Ti in place of one Co atom in the top plane of the Co/Si-terminated CoSi2(110) surface by RPBE on rescaled rev-vdW-DF2 geometries (remark: the same calculation in rev-vdW-DF2 missed its lab check on pure metals; reference state: metastable, as the impurity lies lower away from the site) → solute segregation energy (zero at the corresponding site 3.8 Å deep, negative where this site is more stable) -1.51 eV